Q: What does r2SCAN give for BiO8Si2Zr (space group I-4m2)?
A: The CIELAB lightness L* is 44, the CIELAB a* is -11, the color parameter b* is 4 and the CIELAB chroma C* is 12.

Q: What does r2SCAN give for As2GaTi5 (space group I4/mcm)?
A: The CIELAB lightness L* is 75, the CIELAB a* is 1, the color parameter b* is 6 and the CIELAB chroma C* is 6.

Task: estimate the r2SCAN result for CuRuSc2 (space group Fm-3m).
Answer: CIELAB lightness L* 75, CIELAB a* 1, color parameter b* 5 and CIELAB chroma C* 5

Q: What does r2SCAN give for MoCo2B4 (space group Immm)?
A: The CIELAB lightness L* is 79, the CIELAB a* is 0.00, the color parameter b* is 7 and the CIELAB chroma C* is 7.

Task: estimate the r2SCAN result for CeMnSi2Tc (space group I-4m2).
Answer: CIELAB lightness L* 77, CIELAB a* -2, color parameter b* 6 and CIELAB chroma C* 6

Task: estimate the r2SCAN result for Sr2RuIrIn4 (space group Amm2).
Answer: CIELAB lightness L* 78, CIELAB a* -1, color parameter b* 7 and CIELAB chroma C* 7

Q: What does r2SCAN give for AsGeRh2Sr (space group I4mm)?
A: The CIELAB lightness L* is 75, the CIELAB a* is 2, the color parameter b* is 5 and the CIELAB chroma C* is 5.

Q: What does r2SCAN give for AuInNiSc (space group F-43m)?
A: The CIELAB lightness L* is 73, the CIELAB a* is 4, the color parameter b* is 7 and the CIELAB chroma C* is 8.

Q: What does r2SCAN give for AuCoSe2 (space group R-3m)?
A: The CIELAB lightness L* is 73, the CIELAB a* is -3, the color parameter b* is 9 and the CIELAB chroma C* is 9.

Q: What does r²SCAN+rVV10 give for YbAgBi (space group P63mc)?
A: The CIELAB lightness L* is 72, the CIELAB a* is 1, the color parameter b* is -11 and the CIELAB chroma C* is 11.

Q: What does r2SCAN give for CCoIn2La6 (space group R-3)?
A: The CIELAB lightness L* is 78, the CIELAB a* is -2, the color parameter b* is 1 and the CIELAB chroma C* is 2.

Task: estimate the r2SCAN result for YPd14Au (space group P4/mmm).
Answer: CIELAB lightness L* 84, CIELAB a* 0.00, color parameter b* 5 and CIELAB chroma C* 5

Task: estimate the r2SCAN result for Cu2GeNi3 (space group Cmmm).
Answer: CIELAB lightness L* 83, CIELAB a* -1, color parameter b* 8 and CIELAB chroma C* 8

Task: estimate the r2SCAN result for C2CoPa2 (space group I4/mmm).
Answer: CIELAB lightness L* 76, CIELAB a* -2, color parameter b* 1 and CIELAB chroma C* 3

Task: estimate the r2SCAN result for BaIn4LaRh2 (space group Amm2).
Answer: CIELAB lightness L* 76, CIELAB a* 0.00, color parameter b* 0.00 and CIELAB chroma C* 0.00

Task: estimate the r2SCAN result for Fe3Rh3V2 (space group Pmmm).
Answer: CIELAB lightness L* 85, CIELAB a* -2, color parameter b* -1 and CIELAB chroma C* 2